Computed values

Compound & Symmetry & System & Method & Remark & Result \\
\hline
hydroxyl-terminated wurtzite ZnO(0001) with bridging OH at a surface density of 5.6 nm⁻² & - & surface O atom (bonded to H and Zn, and to Hf of the adsorbate; donating an H bond to O; 0.6 Å above the adsorbate-free surface's top heavy atom) beside the adsorbed product of the step O-H* + Hf(NMe2)4 → O-Hf(NMe2)3* + HNMe2, surface coverage 0.92 nm⁻² & r2SCAN+rVV10 & the slab has an unscreened polarization field; the product may have lower forms & internuclear distance of the oxygen-hydrogen bond 0.97 angstrom; internuclear distance of the oxygen-zinc bond 2.05 angstrom; length of the O-Hf bond to the adsorbed species 2.18 angstrom; H-bond distance between its own H and the accepting O atom 2.10 angstrom \\
phosphorus diffusion along the (11$\bar{2}$1)[1$\bar{1}$00] symmetric tilt grain boundary in hexagonal close-packed ruthenium & - & - & r2SCAN meta-GGA & this method missed its lab check & energy of substitutional P above the most favourable P configuration there 0.00 eV; excess energy of the P_Ru–V_Ru defect complex over the most favorable P state there 1.45 eV; energy difference between the P interstitial or interstitialcy and the most stable state of P there 2.66 eV \\
gas-phase dissociative electron attachment e⁻ + MnCp(CO)(N2) → MnCp(CO)⁻ + N2 & - & - & r2SCAN-D4//ωB97X-D3(BJ) & not checked against measurements; a ground state's spin is unsure & 0 K thermochemical threshold energy -0.08 eV \\
amorphous gallium zinc oxide with an atomic Ga:Zn ratio of 2:1 & - & O atom (neighbours Ga at 1.84 Å (which has 4 O), Ga at 1.86 Å (4 O), Ga at 1.89 Å (5 O)), defect-free, melt-quenched sample 3, broadened by 1 eV, energy scale aligned to the experimental peak of ZnO & LAK with a full core hole on r2SCAN geometries & such values missed their lab check; a learned potential made the glass & X-ray absorption onset E$_{onset}$ at the O K edge (0.25 Mb criterion) 533.28 eV; intensity-weighted mean energy of the O K-edge absorption (528–548 eV) 538.76 eV; photon energy at the only peak of the oxygen K-edge X-ray absorption spectrum 537.4 eV \\
monoclinic HfO2 & P21/c & Si on Hf's site next to a vacancy of O, on the O site with 3 Hf neighbours at a mean 2.08 Å, net spin 1 μB at charge -1 and 0 μB at charge -2 & HSE06 + one-dimensional multiphonon theory & such values missed their lab check badly, and real capture can be far faster & direct multiphonon electron capture cross-section at 300 K, charge state -1 1.9e-17 cm²; direct multiphonon electron capture cross-section at 150 K, charge state -1 5e-18 cm²; direct multiphonon electron capture cross-section at 450 K, charge state -1 3.4e-17 cm²; direct multiphonon rate coefficient for electron capture at T = 300 K into the defect with initial charge q = -1 1.8e-10 cm³/s; E$_σ$ for electron capture near 300 K, initial charge state q = -1 0.04 eV \\
reaction Ni(iPr-dad)2(g) + 42/5 chd(g) → Ni(s) + 42/5 C6H6(g) + 6 C2H4(g) + 4 HCN(g) + 52/5 H2(g) & - & chd: 1,3-cyclohexadiene, iPr-dad: 1,4-diisopropyl-1,4-diazabutadiene & ωB97M-V with measured sublimation enthalpies & this method missed its lab check & enthalpy change of the reaction at 298 K 6.83 eV \\
cubic boron nitride & - & interstitial Sb (Sb$_{\mathrm{i}}$) diffusion, path: the lowest for long-range travel, charge +3 & DFT (PBEsol) & depends on the cell's size; not checked against measurements & E$_m$ 6.17 eV \\
P_Si–H complex near the Si(001)/HfO$_2$ interface & - & 0.4 Å deep in Si, interface 1, top HfO$_2$/Si(001) interface & HISS & one site in one model; the passivant doesn't stay bonded at the defect; includes a wider rearrangement of the stack; not checked against measurements & E$_{bind}$ of H (isolated-atom reference, positive = stable against loss of the atom), same charge -1 with and without the atom 0.77 eV \\
amorphous indium gallium oxide with an atomic In:Ga ratio of 1:5 & - & In atom (neighbours O at 2.08, 2.12, 2.13, 2.17, 2.23 and 2.35 Å; nearest metal Ga at 2.90 Å; 2.51 Å from the defect) at interstitial H (charge +1; as a hydroxyl; nearest metals Ga at 2.4 Å, Ga at 2.5 Å, In at 2.5 Å, Ga at 2.7 Å and Ga at 3.3 Å) & HSE06 ΔSCF on r2SCAN geometries & not checked against measurements; a learned potential made the glass; without the cell's charged background, about 0.2 eV higher per unit of positive charge & In 3d core-level binding energy shift relative to the In average in the defect-free film 0.01 eV \\
dissociation of adsorbed HCOOH into adsorbed COOH and H on Rh(111) with 1.3 preadsorbed Cp ligands per nm² & - & lateral cell area: 1.57 nm² & optB88-vdW//rev-vdW-DF2 & the same calculation in rev-vdW-DF2 missed its lab check on clean surfaces' barriers; the clean surface's cell may differ in width; the clean surface's value is doubtful & coverage-induced shift of the transition-state energy from its clean-surface value, both relative to the gas phase -0.09 eV \\
Si–O bond cleavage by aqueous F⁻ in the low-k organosilicate cluster model Si(CH$_3$)F$_2$-OSiH$_3$ & - & explicit solvation by 3 further H2O, 1 mol dm⁻³ etchant, by an associative mechanism & ωB97M-V/SMD//B3LYP-D4 & this method missed its lab check; no saddle was found, so a constrained structure stands in for it & electronic energy of the silicon–oxygen bond cleavage transition state (TS2) referenced to the infinitely separated reactants 12.1 kJ mol⁻¹ \\
clean AlN(000$\bar{1}$)-(2×2) with Al adatoms & - & reaction InCH3(g) → InCH3* (adsorption of a growth species), lateral cell area of 1.00 nm² & RPBE//r2SCAN+rVV10 & not checked against measurements; the molecule splits as it adsorbs & adsorption energy (negative values indicate binding) -3.00 eV \\
Al/Ta co-substituted Pca2₁ ZrO$_2$ (Al on 6.25% of cation sites, Ta on 6.25% of cation sites) & - & film orientation (001), -2% biaxial strain, single quasi-random Zr$_{28}$Al$_2$Ta$_2$O$_{64}$ supercell, lowest unconstrained path located for switching 32 formula units & HSE06 on r2SCAN+rVV10 geometries & - & theoretical bandgap (at the transition state) 5.24 eV \\
diplatinum silicide & I4/mmm & tensile loading in the [001] direction, uniaxial stress state & r2SCAN meta-GGA & past the first instability in r2SCAN & min. phonon freq. (17.5% tensile strain, small-supercell q-points, excl. Γ acoustic modes, imaginary if < 0) -0.58 THz; min. phonon freq. (20% tensile strain, small-supercell q-points, excl. Γ acoustic modes, imaginary if < 0) -1.47 THz; min. phonon freq. (32.5% tensile strain, small-supercell q-points, excl. Γ acoustic modes, imaginary if < 0) -3.07 THz \\
amorphous In-Ga-Zn oxide (In:Ga:Zn = 5:1:6) & - & In atom (bonded to 6 O; 3.68 Å from the defect) at an O vacancy holding two H (charge +2; as one H on metal and a hydroxyl; the missing O was bonded to 1 In and 2 Zn; nearest metals Zn at 1.9 Å, Zn at 2.0 Å, In at 2.2 Å, Zn at 2.7 Å and Zn at 3.1 Å) & r2SCAN meta-GGA & not checked against measurements; a learned potential made the glass; without the cell's charged background, about 0.2 eV higher per unit of positive charge; with the core hole its sign may differ & initial-state In 1s binding energy relative to the average for indium in the defect-free film -0.17 eV; In 1s binding energy shift in the initial-state approximation, relative to the same atom without the defect -0.05 eV \\
HfSiO4 & I41/amd & Ni on Hf's site, net spin 2 μB at charge -2 and 1 μB at charge -3 & r2SCAN meta-GGA & the carrier changes its orbital on the way; a real capture probably passes through an excited state; from an extrapolated curve; such barriers missed their lab check, and real ones can be far lower & classical electron capture barrier at charge -2 from the configuration coordinate diagram 0.16 eV; nonradiative electron capture barrier in the Marcus approximation, charge state -2 before capture 0.14 eV \\
MgO & Fm-3m & Sc on Mg's site next to a vacancy of O, charge +1, atom: O with 1 Sc at 2.10 Å and 5 Mg at 2.13 to 2.14 Å, 2.1 Å from the defect & r2SCAN ΔSCF & such values missed their lab check & E$_B$(O 1s) − E$_B$(O 1s, perfect crystal) 0.59 eV; initial-state O 1s binding-energy shift with respect to the pristine crystal 0.93 eV; core-hole screening component of the oxygen 1s XPS chemical shift vs. the defect-free crystal -0.34 eV \\
iridium(IV) oxide & P4$_2$/mnm & Ir-site Hf (Hf$_{\mathrm{Ir}}$), chemical potentials bounded by the elemental phases or spontaneous vacancy formation, competing compounds not considered & RPBE on r2SCAN geometries & not checked against measurements & heat of solution of bulk hafnium at the Ir-rich limit -7.06 eV; heat of solution of bulk hafnium at the O-rich limit -8.88 eV \\
o-ZrO$_2$ (Pca2_1) anion-codoped with N (1.56% of the anion sites) and H (1.56% of the anion sites) & - & Pbcm-mediated uniform switching, O displaced through the metal planes, Zr$_{32}$O$_{62}$NH supercell, no external stress & DFT-LDA & the same calculation in r2SCAN+rVV10 missed its lab check; real films switch at far lower fields & E$_c$ (intrinsic, max. path slope, forward) 16.0 MV/cm; intrinsic switching field from the maximum slope of the energy path, backward 15.5 MV/cm \\
clean Pd(111) & - & W atom (in F5W; bonded to 5 F, and to 3 Pd of the surface) of the adsorbed product of the step WF6 → WF5* + F*, surface coverage 0.95 nm⁻² & RPBE ΔSCF on r2SCAN+rVV10 geometries & its lab check passed, but had no case like this; its calibration, in a metal, may not carry over; the product may have lower forms; less sure for a transition metal in a compound & W 4f7/2 core-level binding energy relative to E$_F$ (calibrated against one experimental peak) 34.12 eV \\
gaseous c-C5F10 & - & name: decafluorocyclopentane & G0W0@ωB97X-D3(BJ)//ωB97X-D3(BJ) & - & binding energy of the occupied level numbered 7 from the HOMO, degenerate sets counted once 18.0 eV; binding energy of the occupied level numbered 8 from the HOMO, degenerate sets counted once 19.8 eV \\
gas-phase conversion of SiF(CH$_3$)$_3$ to SiF$_2$(CH$_3$)$_2$ via protonolysis by HF with release of CH$_4$ & - & - & PW6B95-D3(BJ)//ωB97X-D3(BJ) & the same calculation in ωB97M-V missed its lab check on activation energies & 298 K activation enthalpy for the singlet channel measured from the separated-reactant asymptote 117.8 kJ mol⁻¹ \\
amorphous In-Ga-Zn oxide (In:Ga:Zn = 3:2:1) & - & metal atom (of those within 4 Å) whose 1s level changes most at an O vacancy (charge +2) & HSE06 ΔSCF on r2SCAN geometries & not checked against measurements; a learned potential made the glass; without the cell's charged background, about 0.2 eV higher per unit of positive charge; some sites include a lasting rearrangement of the glass & mean Ga 2p core-level binding-energy shift over 9 Ga sites (relative to the Ga mean in the defect-free film) 0.36 eV; lowest Ga 2p binding energy shift among 9 Ga sites with respect to the Ga average in the defect-free film -0.71 eV; Ga 2p BE shift vs. the defect-free film's Ga mean (highest of 9 sites occupied by Ga) 0.94 eV \\
H/Si(110) & - & reaction GeH3SiH3(g) + H* → GeH3* + SiH4(g) (exchange with a surface group; the molecule's Ge atom gives one of its own H atoms to the leaving group, and takes the surface's) at a surface Si atom, lateral cell size 1.25 nm² & r2SCAN+rVV10 & - & difference in surface-normal dipole per cell, reacted surface without any gaseous product minus the step's starting surface (positive towards the vacuum) -0.02 e Å \\
decomposition of Si$_3$H$_8$* to SiH$_3$SiH$_2$SiH$_2$* + H* over silicon-terminated NiSi$_2$(111) with preadsorbed nickel (15.6 atoms/nm²) & - & lateral cell area: 1.15 nm² & harmonic transition-state theory on r2SCAN+rVV10//rev-vdW-DF2 & the same calculation in rev-vdW-DF2 missed its lab check on clean surfaces' barriers; an adsorbate has partly split; an adsorbed state may be short-lived & base-10 logarithm of the per-site reverse rate constant in s⁻¹ at 300 °C and unit coverages 5.8 \\
the gas-phase ligand exchange ZrHCl3 + SiH4 → ZrH2Cl2 + SiH3Cl & - & - & transition-state theory with Eckart tunneling on PBE0-D3(BJ)//ωB97X-D3(BJ) & not checked against measurements & log₁₀[k$_∞$(100 °C)/(cm³ molec⁻¹ s⁻¹)] -26.5; log₁₀[k$_∞$(200 °C)/(cm³ molec⁻¹ s⁻¹)] -23.6; log₁₀[k$_∞$(300 °C)/(cm³ molec⁻¹ s⁻¹)] -21.8; log₁₀[k$_∞$(400 °C)/(cm³ molec⁻¹ s⁻¹)] -20.5 \\
4H-carborundum & - & C-site S neighboring Si-site vanadium, 4H polytype, charge +2, spin 1/2, on the quasi-cubic site of C and the quasi-cubic site of Si, about Cs symmetry, nucleus: Si with 4 C at 1.87 to 1.90 Å, 3.19 Å from the atom with the most spin, mean of 2 alike & HSE06 hybrid DFT & - & spin density integrated over the atom's Voronoi cell 0.002 electrons; PAW-sphere s spin population of the atom 0.001 electrons; p-orbital spin population in the atom's PAW sphere 0.001 electrons \\
O vacancy with added 2 H near the interface of SiO2 on Si0.75Ge0.25(110) strained to Si & - & z = 0.3 Å into amorphous SiO$_2$, with z = 0 at interface 1 & HSE06 hybrid DFT & one site in one model & total spin magnetisation in charge state -2 0.00 Bohr magnetons \\
hexagonal gallium mononitride & - & F–Ge complex (F$_{\mathrm{N}}$–Ge$_{\mathrm{Ga}}$), μ$_{tot}$(q = +2) = 1 μB, μ$_{tot}$(q = +1) = 0 μB & HISS & one charge is never the lowest (negative U); the pair isn't bound at some charges; such values missed their lab check & reorganization energy in charge state +2, from the optimized geometry of charge state +1 1.08 eV; electron–phonon coupling strength (Huang–Rhys factor) in charge state +2, from the geometry of charge state +1 30; effective phonon energy ħΩ in charge state +2, along the +2/+1 configuration coordinate 33 meV; reorganization energy in charge state +1, from the optimized geometry of charge state +2 1.12 eV; electron–phonon coupling strength (Huang–Rhys factor) in charge state +1, from the geometry of charge state +2 30; effective phonon energy ħΩ in charge state +1, along the +2/+1 configuration coordinate 34 meV \\
ordered In$_{0.5}$Al$_{0.5}$P & P$\bar{4}$m2 & P-site Ge (Ge$_{\mathrm{P}}$) & G0W0@r2SCAN + r2SCAN relaxation energies & not converged with the cell's size; not checked against measurements & E(+1/0) - E$_{VBM}$ 0.36 eV; E(0/-1) - E$_{VBM}$ 0.79 eV \\
sapphire (aluminum(III) oxide) & - & Y–Zn complex (Y$_{\mathrm{Al}}$–Zn$_{\mathrm{Al}}$), charge +2, spin 3/2, about C1 symmetry, nucleus: O with 3 Al at 1.90 to 1.96 Å, 2.81 Å from the atom with the most spin & r2SCAN on HSE06 geometries & the ground state is unsure; in a test radical the isotropic part was over 25% off the all-electron value & ¹⁷O isotropic hyperfine coupling constant -28.4 MHz; anisotropic part b of the ¹⁷O hyperfine interaction (A∥ = a$_{iso}$ + 2b) -32.8 MHz \\
short-circuited Al(111)/wurtzite Al$_{0.86}$B$_{0.14}$N(0001)/Al(111) capacitor & - & t$_{FE}$ = 8 cation layers, ordered alloy (minority-cation zigzag chains), Al (fcc) strained to the FE, abrupt interfaces, single domain & r2SCAN+rVV10 & not checked against measurements & lower principal misfit strain in the electrode fitted to the film (+ tensile, − compressive) -5.2 %; maximum principal strain of the electrode matched to the film (tensile positive) -4.9 % \\